B<sub>8</sub>Ta<sub>3</sub>Ti [P6/mmm]
functional: DFT (r2SCAN)
volume per atom: 9.0 Å³ per atom